{"compound": "zinc blende silicon carbide", "system": "silicon-site rhodium (Rh_Si), 3C polytype, charge state -1, S = 1, approximately Cs symmetry", "method": "DD-PBE0 on HSE06 geometries", "remark": "the ground state is unsure", "total spin population on the C atoms [electrons]": 0.76, "total spin population on the Rh atoms [electrons]": 0.52, "total spin population on the Si atoms [electrons]": 0.72}